Calculated properties

pyroxene MnCaGe2O6 by the RPA on the spins' coupling (on r2SCAN+U's orbitals) → lead of parallel spins by the RPA -8 meV per magnetic atom
TcTa in No. 221, (110) facet by r²SCAN → work function 4.68 eV